Calculated properties

r2SCAN+SOC run on trigonal Ge₄SSe₆Te in P3m1, no. 156 finished: density of states within about 0.4 eV of the Fermi level = 0.275 states/eV per atom
PET-OMAD-S (machine-learned potential) run on tetragonal Pb₂HgMgP₄ in I4̄, no. 82 finished: volume = 26.3 Å³ per atom
r2SCAN run on LaY2Co2B2O3 in I4/mmm, +1% biaxial strain in the (001) plane, other dimensions held finished: density of states within about 0.2 eV of the Fermi level = 0.288 states/eV per atom, energy relative to the unstrained cell = 3.037 meV/atom, mean in-plane stress, positive in tension = 3.969 GPa
PET-OMat-S (machine-learned potential) run on monoclinic Si₂CGe in Cm, no. 8, -1.5% (001) biaxial strain finished: volume = 15.1 Å³ per atom